Computed values

## tetragonal Hf2Sn (space group I4/mcm, No. 140)
PBEsol results
density of states within about 0.2 eV of the Fermi energy: 0.401 states/eV per atom
modulus of rigidity (Hill average): 65.48 GPa
Hill-averaged Young's modulus: 166.8 GPa
stiffness matrix element C11: 196.2 GPa
stiffness matrix element C12: 92.46 GPa
stiffness matrix element C13: 73.36 GPa

## CsCl-type CoSi, ε_biax = -2.25% in the (001) plane, all other strains zero
MVS results
density of states within about 0.2 eV of the Fermi energy: 0.624 states/eV per atom
average electron speed at the Fermi level: 2.611 10⁵ m/s
spin polarization around the Fermi energy: -64.69 %
largest single-site spin moment (m_max): 0.714 μ_B

## hexagonal ZnAg6Al (space group P-6m2, No. 187)
r2SCAN+D3(BJ) results
density of states within about 0.2 eV of the Fermi energy: 0.308 states/eV per atom

## tetragonal WMoSn (space group I4/mmm, No. 139), ε_biax = +1% in the (001) plane, all other strains zero
rev-vdW-DF2 results
density of states within about 0.2 eV of the Fermi energy: 0.360 states/eV per atom

## hexagonal MoP (space group P-6m2, No. 187), shear strain of +4.5% between the [0001] and [11-20] directions
HSE12s results
density of states within about 0.2 eV of the Fermi energy: 0.290 states/eV per atom
average electron speed at the Fermi level: 7.783 10⁵ m/s
E(ε) − E(0): 17.45 meV per atom
shear stress: 8.872 GPa

## hexagonal BaRu (space group P6_3/mmc, No. 194)
PBEsol results
density of states within about 0.2 eV of the Fermi energy: 1.448 states/eV per atom
average electron speed at the Fermi level: 3.451 10⁵ m/s
free-carrier plasma energy averaged over all directions: 5.379 eV
unscreened plasma energy in the basal plane: 2.052 eV
Drude ħω_p (c-axis component): 8.853 eV
⟨ρλ⟩ (orientational average): 11.19 10⁻¹⁶ Ω m²

## orthorhombic MgNiCu (space group Imma, No. 74)
r²SCAN results
density of states within about 0.2 eV of the Fermi energy: 0.535 states/eV per atom
free-carrier plasma energy averaged over all directions: 5.288 eV
⟨ρλ⟩ (orientational average): 9.549 10⁻¹⁶ Ω m²

## Ti2GaN (space group R3m)
LAK results
density of states within about 0.2 eV of the Fermi energy: 0.428 states/eV per atom
average electron speed at the Fermi level: 3.844 10⁵ m/s